Formula & Symmetry & Functional & Resistivity scaling figure of merit ρ0 × λ (worst axis) [10⁻¹⁶ Ω m²] & Spin polarization of the current (negative for minority spin) [%] \\
\hline
Ni3GaTe2 & P6_3/mmc & a sum over the Fermi surface (r2SCAN on LDA's structure, without spin-orbit coupling) & 51.2 & 0.0 \\